First-principles data

Calculations on the gas-phase reaction GaH3(NH3) → GaH3 + NH3 with r²SCAN-D4//PBE0-D3(BJ) (remark: this method missed its lab check) yield a bond strength as the dissociation enthalpy at T = 298 K of 89.9 kJ/mol.
Calculations on the gas-phase reaction ZrCl3(OEt) → ZrCl3 + OEt with ωB97M(2)//PBE0-D3(BJ) (remark: not checked against measurements) yield a bond strength as the dissociation enthalpy at T = 298 K of 491.1 kJ/mol.